Calculated properties

rev-vdW-DF2 gives the band of the torsion of OH bonded to Si (mixed with the bend of OH bonded to Hf; one mode per cell) at the reacting site after the step Hf-O-H* + Ti(OMe)4 → Hf-O-Ti(OMe)3* + MeOH (earlier: HfCl4 binds at O-H and loses Cl as HCl, then H2O replaces the grafted group's Cl with OH, releasing HCl (three times)) on α-cristobalite SiO2(101) with 4.9 single silanols per nm² (1.6 nm² cell) (remark: not checked against measurements; the product may have lower forms) an infrared intensity per cell for polarization perpendicular to the surface of 2.1 km/mol.